Simulation summary

HSEsol predicts that CePt [Cmcm, No. 63] has a total magnetic moment per atom of 0.5 μB/atom.
OFR2 gives CrP4 [C2/c, No. 15] a total magnetic moment per atom of 0.0 μB/atom.
GGA-PBEsol predicts that fluorite EuF2 has a total magnetic moment per atom of 2.3 μB/atom.
HSE gives YGa [Cmcm] a total magnetic moment per atom of 0.0 μB/atom.
r2SCANh predicts that monoclinic CuF2 (remark: in its own antiferromagnetic order) has a total magnetic moment per atom of 0.0 μB/atom.
HSE predicts that Magnéli phase V5O9 [P-1, No. 2] has a total magnetic moment per atom of 0.5 μB/atom.
HSE gives rock-salt MnO [Fm-3m] (remark: in its own antiferromagnetic order) a total magnetic moment per atom of 0.0 μB/atom.
vdW-DF2 predicts that Sc2Co [I4/mcm, No. 140] has a total magnetic moment per atom of 0.0 μB/atom.